Simulation summary

triclinic C$_{26}$H$_{36}$CoN$_2$O$_{14}$ (P$\bar{1}$) by r²SCAN+rVV10 -> E$_{VBM}$ − E$_{VBM}$(opposite spin) 0.83 eV, CBM offset between the two spin channels 0.44 eV